* reaction PtO(Cp)* → PtO* + (Cp)* on Pt(111): optB88-vdW//rev-vdW-DF2 (remark: this method puts whole depositions too far uphill; an adsorbate's ring lies on the surface, and has nearly left its metal) reaction energy (each species adsorbed separately) -0.30 eV